[HSE06] zinc-blende BN, nearest-neighbor S_{N}–v_{N} pair, charge +1, spin 1/2, about Cs symmetry, nucleus: B with 3 N at 1.50 to 1.55 Å, with the most spin, mean of 2 alike (remark: a lower, rearranged state exists; in a test radical the isotropic part was over 25% off the all-electron value): isotropic ¹¹B hyperfine coupling a = 98.1 MHz, axial ¹¹B hyperfine coupling b (A∥ = a + 2b) = 16.9 MHz